Computed values

crystal, symmetry, case, functional, remark, result
TiNb5, Cmmm, at 10 GPa, HSE, -, cell volume per atom 16.8 A^3/atom
ZnPb2HgS4, No. 111, -, HSE, -, lowest ω_opt(Γ) (< 0 if imaginary) 34.83 cm^-1
PbSbNO2, No. 46, -, r²SCAN, doubtful, enthalpy of formation -0.63 eV atom⁻¹
Mg2ScCu, No. 216, on the lattice of Mg2ScPd, vdW-DF3-opt1, -, electronic density of states near the Fermi level (within about 0.2 eV) 0.625 states/eV per atom; mean carrier speed at the Fermi energy 3.829 10⁵ m/s